an isolated pair of neutral Mg and Au atoms, lowest electronic state found, relative to the separate atoms; scalar-relativistic MP2 (remark: not checked against measurements); interatomic potential at 2 Å: -0.623 eV; interatomic potential at 2.2 Å: -1.640 eV
isolated neutral Hf–Ir diatomic system, lowest-energy electronic solution found, vs. two non-interacting atoms; scalar-relativistic LDA (remark: not checked against measurements); interatomic potential at 1 Å: 266.9 eV
isolated neutral Ti–Lu diatomic system, lowest-energy electronic solution found, vs. two non-interacting atoms; scalar-relativistic MP2 (remark: not checked against measurements; less sure, as one determinant describes the pair poorly); interatomic potential at 2 Å: 0.427 eV
isolated neutral Be–Ge diatomic system, lowest-energy electronic solution found, vs. two non-interacting atoms; scalar-relativistic ωB97M-V (remark: not checked against measurements); interatomic potential at 0.1 Å: 8995.7 eV; interatomic potential at 0.125 Å: 6250.5 eV; interatomic potential at 0.15 Å: 4530.1 eV; interatomic potential at 0.2 Å: 2574.4 eV; interatomic potential at 0.25 Å: 1588.5 eV; interatomic potential at 0.3 Å: 1051.7 eV
isolated neutral Mg–Al diatomic system, lowest-energy electronic solution found, vs. two non-interacting atoms; scalar-relativistic r²SCAN (remark: not checked against measurements); interatomic potential at 2.4 Å: -0.164 eV; interatomic potential at 2.6 Å: -0.477 eV
an isolated pair of neutral Be and Zn atoms, lowest electronic state found, relative to the separate atoms; scalar-relativistic ωB97M-V (remark: not checked against measurements); interatomic potential at 0.8 Å: 55.99 eV; interatomic potential at 0.9 Å: 36.37 eV; interatomic potential at 1 Å: 24.79 eV; interatomic potential at 1.1 Å: 17.51 eV; interatomic potential at 1.2 Å: 12.68 eV; interatomic potential at 1.3 Å: 9.175 eV
Zn–Zn pair (neutral atoms, isolated), lowest-energy electronic solution found, vs. two non-interacting atoms; scalar-relativistic PBE0 (remark: not checked against measurements); interatomic potential at 1.2 Å: 39.99 eV; interatomic potential at 1.3 Å: 25.96 eV; interatomic potential at 1.4 Å: 17.25 eV; interatomic potential at 1.5 Å: 11.51 eV; interatomic potential at 1.6 Å: 7.760 eV; interatomic potential at 1.8 Å: 3.594 eV
isolated neutral Na–Ti diatomic system, lowest-energy electronic solution found, vs. two non-interacting atoms; scalar-relativistic MP2 (remark: not checked against measurements); interatomic potential at 0.9 Å: 86.67 eV; interatomic potential at 1 Å: 59.63 eV; interatomic potential at 1.1 Å: 40.01 eV; interatomic potential at 1.2 Å: 26.68 eV; interatomic potential at 1.3 Å: 17.73 eV; interatomic potential at 1.4 Å: 11.88 eV
isolated neutral Ru–Xe diatomic system, lowest-energy electronic solution found, vs. two non-interacting atoms; scalar-relativistic Hartree-Fock (remark: not checked against measurements); interatomic potential at 2.4 Å: 1.929 eV; interatomic potential at 2.6 Å: 1.091 eV; interatomic potential at 2.8 Å: 0.661 eV; interatomic potential at 3 Å: 0.426 eV; interatomic potential at 3.25 Å: 0.261 eV
isolated neutral Si–Ti diatomic system, lowest-energy electronic solution found, vs. two non-interacting atoms; scalar-relativistic r²SCAN (remark: not checked against measurements); interatomic potential at 0.45 Å: 922.6 eV; interatomic potential at 0.5 Å: 685.2 eV; interatomic potential at 0.6 Å: 409.1 eV; interatomic potential at 0.7 Å: 265.3 eV
isolated neutral Sr–Ru diatomic system, lowest-energy electronic solution found, vs. two non-interacting atoms; scalar-relativistic ωB97M-V (remark: not checked against measurements); interatomic potential at 0.3 Å: 10120.0 eV; interatomic potential at 0.35 Å: 6833.3 eV; interatomic potential at 0.45 Å: 3430.4 eV; interatomic potential at 0.5 Å: 2455.5 eV; interatomic potential at 0.6 Å: 1367.2 eV; interatomic potential at 0.7 Å: 820.6 eV
isolated neutral Sr–Hg diatomic system, lowest-energy electronic solution found, vs. two non-interacting atoms; scalar-relativistic CCSD(T) (remark: not checked against measurements); interatomic potential at 2.8 Å: 0.718 eV; interatomic potential at 3 Å: 0.357 eV; interatomic potential at 3.25 Å: 0.125 eV; interatomic potential at 3.5 Å: 0.020 eV